Simulation summary

Cu (111), bare, reaction Hf(NMe2)4 → Hf(NMe2)3* + NMe2* (Hf(NMe2)4 = tetrakis(dimethylamido)hafnium) at a full inhibitor layer of methanethiol (bound by MeSH → CH3S* + ½ H2; 6.1 per nm²), 1.48 nm² cell, gas at 10 Pa | transition-state theory on rev-vdW-DF2//r2SCAN+rVV10 (remark: not checked against measurements; a product has no bond to the surface, and might desorb; a surface atom is drawn up, over an unknown barrier; an unconfirmed saddle; other bonds change too; the product can fall back, so it assumes a further step that takes 1 s; with estimated vibrations) | base-10 logarithm of the per-site net rate in s⁻¹ at 150 °C, assuming no competing reactions: -32.3 | base-10 logarithm of the per-site net rate in s⁻¹ at 250 °C, assuming no competing reactions: -29.7 | base-10 logarithm of the per-site net rate in s⁻¹ at 350 °C, assuming no competing reactions: -27.9
OH-terminated amorphous Ta$_2$O$_5$ (4.7 OH nm⁻²), reaction C5H13O2Si* + H2 → C5H14O2Si + H* at a full inhibitor layer of trimethoxy(propyl)silane (bound by Si(nPr)(OMe)3 + H* → SiC5H13O2* + CH4O; 1.6 per nm²), 1.27 nm² cell, gas at 10 Pa | transition-state theory on HSE06-D3(BJ)//r2SCAN+rVV10 (remark: r2SCAN+rVV10 missed its lab check on layers' densities and losses; one patch of a glass that a learned potential made; the loss may only thin the layer; the slab has a lower form) | base-10 logarithm of the per-site net rate in s⁻¹ at 150 °C, assuming no competing reactions: -24.6 | base-10 logarithm of the per-site net rate in s⁻¹ at 250 °C, assuming no competing reactions: -19.4 | base-10 logarithm of the per-site net rate in s⁻¹ at 350 °C, assuming no competing reactions: -15.8 | base-10 logarithm of the per-site net rate in s⁻¹ at 450 °C, assuming no competing reactions: -13.3